Calculated properties

crystal	method	remark	result
film of orthorhombic GdAlO3 (100) on tetragonal HfO2 (100)	r2SCAN+rVV10 with HSE06 band edges	4f levels left out	VBO (GdAlO3 − HfO2) -1.14 eV; CBO (GdAlO3 − HfO2) -0.612 eV
film of orthorhombic Ca3SiO (001) on antifluorite Mg2Si (110)	r2SCAN+rVV10 with HSE06 band edges	-	VBO (Ca3SiO − Mg2Si) 0.850 eV; CBO (Ca3SiO − Mg2Si) 0.866 eV